crystal & symmetry & case & experiment & theory & remark & result \\
\hline
Ga2PN & P4/mmm, #123 & - & - & PBEsol & - & electronic density of states near the Fermi level (within about 0.2 eV) 0.422 states/eV per atom; mean carrier speed at the Fermi energy 5.449 10⁵ m/s \\
Al2NP & P-4m2, #115 & - & - & HSE06 & doubtful: the average over energy may be far from the value at the Fermi level itself, and can even change the other way & electronic density of states near the Fermi level (within about 0.2 eV) 0.056 states/eV per atom \\
BaSm2O3 & P-3m1, #164 & on the lattice of BaLa2O3 & - & HSE06 & doubtful: the cell isn't fully relaxed & theoretical bandgap 0.00 eV \\
LiZrSe2 & P-3m1, #164 & -1.5% uniaxial strain along [0001] & - & TM & - & volume 19.3 Å³/atom \\
TiO2(B) & - & +1% uniaxial strain along [001] & TiO2 (TiO2 (B), C2/m): band gap = 3.0 eV (n-type) & MVS & - & theoretical bandgap 3.29 eV \\
wurtzite BeTe & P63mc & +1.2% biaxial strain in the (0001) plane & - & r2SCAN & - & strain-induced change in total energy 2.916 meV/atom; average in-plane normal stress (+ tensile, − compressive) 1.695 GPa \\
TiZr2Ru & I4/mmm & - & - & PBEsol & - & C33 184.6 GPa; C44 65.63 GPa; νH 0.298; speed of sound (longitudinal, polycrystalline) 5.372 km s⁻¹; transverse elastic wave velocity in the polycrystal 2.882 km s⁻¹; Debye temperature from elastic constants 365.5 K \\
Na2GeN2 & I4/mmm, #139 & -1.5% biaxial strain in the (100) plane & - & CHGNet 0.3.0 (machine-learned potential) & - & strain-induced change in total energy 2.147 meV/atom; average in-plane normal stress (+ tensile, − compressive) -1.443 GPa \\
La3ZnIn2 & P4/mmm, #123 & - & - & PET-MAD-S 1.6 (machine-learned potential) & - & Voigt–Reuss–Hill shear modulus 13.41 GPa; polycrystalline Young's modulus (Hill) 36.31 GPa; C11 50.03 GPa; C12 30.81 GPa; C13 45.18 GPa; C33 59.85 GPa \\
KGaO2 & Pna21, #33 & on the lattice of KAlO2 & - & MACE-MPA-0+D3(BJ) (machine-learned potential) & - & lowest Γ-point phonon frequency excluding acoustic modes (imaginary reported as negative) 46.63 1/cm \\
In3BN2P2 & P-4m2 & - & - & r2SCAN & - & heat of formation -0.05 eV atom⁻¹ \\
RhAl3 & P63/mmc, #194 & - & - & LDA & doubtful: it includes the strain energy of another functional's geometry & heat of formation -0.65 eV atom⁻¹ \\
La6Al3Zn2Cd & Cmmm & - & - & r2SCAN & - & electronic density of states near the Fermi level (within about 0.4 eV) 0.748 states/eV per atom; highest Γ-point phonon frequency of the simulation cell 228.3 1/cm; mixing enthalpy with respect to P4/mmm La2AlCd and P4/mmm La2AlZn 6.567 meV/atom \\
W2Sn2SSe7 & P3m1 & - & - & r2SCAN+rVV10 & - & density ρ 7.266 g/cm3; nearest-neighbor distance averaged over all atoms 2.612 Å; unit cell dimension a 3.498 Å; c 25.66 Å; mean distance between the tin site and the 6 closest atoms 2.656 Å \\
BaMnWO6 & P312, #149 & -2% uniaxial strain along [11-20] & - & LAK & - & largest local spin magnetic moment μ_spin 2.877 μB \\
Ba3Ti2O7 & Fmm2, #42 & at 7.5 GPa & - & r2SCAN & - & volume 13.6 Å³/atom \\
magnetite (Fe3O4) & - & +3% uniaxial strain along [001] & - & HSE06 & - & theoretical bandgap 0.00 eV \\
BaCaBi2O4I2 & Amm2, #38 & - & - & HSEsol & - & theoretical bandgap 3.73 eV \\
TaNbRu4Rh2 & P4/mmm & - & - & WC & - & electronic density of states near the Fermi level (within about 0.2 eV) 0.959 states/eV per atom \\
B1 AlAs & - & - & AlAs (zincblende, F-43m): band gap = 2.13 eV (300 K, indirect) & PBEsol & - & theoretical bandgap 0.00 eV \\
KBeSb & P63/mmc, #194 & - & - & PBEsol & doubtful & average high-frequency dielectric constant 7.976; long-wavelength index of refraction (isotropic average) 2.824 \\
ZrW2Si2 & P4/mbm & - & - & r2SCAN & - & volume 15.6 Å³/atom \\
LiAu2ZnAl & P3m1, #156 & - & - & r2SCAN & - & volume 16.9 Å³/atom \\
Cu3Au-type AuAg3 & - & - & - & OFR2 & - & heat of formation -0.05 eV atom⁻¹ \\